DFT results

Q: What does r²SCAN give for monoclinic Zn2MoO5 (No. 5)?
A: The net magnetization is 0.00 μ_B/atom.

Q: What does r2SCAN+rVV10 give for Pb3SnTe4 (P4/mmm)?
A: The net magnetization is 0.00 μ_B/atom.

Q: What does r²SCAN give for triclinic Sr2Sc2B4O11 (No. 2)?
A: The net magnetization is 0.00 μ_B/atom.

Q: What does r2SCAN+rVV10 give for orthorhombic Mo4Te3 (No. 66)?
A: The net magnetization is 0.00 μ_B/atom.

Q: What does r²SCAN give for Co6Ir2B (P42/m)?
A: The net magnetization is 1.40 μ_B/atom.

Q: What does r²SCAN give for orthorhombic SrFe5P3 (No. 63)?
A: The net magnetization is 0.00 μ_B/atom.

Task: estimate the r²SCAN result for monoclinic YAl3N4 (No. 8).
Answer: net magnetization 0.00 μ_B/atom

Task: estimate the r2SCAN+rVV10 result for monoclinic Ga3Se4 (No. 10).
Answer: net magnetization 0.00 μ_B/atom

Task: estimate the r2SCAN+U result for NaFe4In2SbO12 (Pmna).
Answer: net magnetization 0.00 μ_B/atom

Q: What does r2SCANh give for Nb7O8 (Cmmm)?
A: The net magnetization is 0.00 μ_B/atom.

Q: What does r2SCAN+rVV10 give for monoclinic AsO (No. 14)?
A: The net magnetization is 0.00 μ_B/atom.

Q: What does r2SCAN+U give for MgW2O6 (C2/c)?
A: The net magnetization is 0.22 μ_B/atom.

Q: What does r²SCAN give for cubic MnCoNiSi (No. 216)?
A: The net magnetization is 1.47 μ_B/atom.

Task: estimate the r²SCAN result for tetragonal BaMg2Te3 (No. 115).
Answer: net magnetization 0.00 μ_B/atom

Q: What does r2SCAN+rVV10 give for Ga3SbAs2 (C2)?
A: The net magnetization is 0.00 μ_B/atom.

Q: What does r²SCAN give for trigonal Cu5AlO4 (No. 164)?
A: The net magnetization is 0.00 μ_B/atom.